Computed values

- Co-Cu-Al compound CoCuAl2 (I4/mmm, no. 139): TASK mean density of states in a window of roughly ±0.2 eV centred on EF 0.442 states/eV per atom
- Ag-Cu-Sn compound Ag2CuSn (Fm-3m, no. 225): r2SCAN meta-GGA mean density of states in a window of roughly ±0.2 eV centred on EF 0.221 states/eV per atom, avg. Fermi velocity vF 12.06 10⁵ m/s
- Sc4PdPt2Ga (R-3m): LAK mean density of states in a window of roughly ±0.2 eV centred on EF 0.510 states/eV per atom
- Cu7Ag2 (P-31m): DFT (PBEsol) (remark: doubtful) mean density of states in a window of roughly ±0.2 eV centred on EF 0.267 states/eV per atom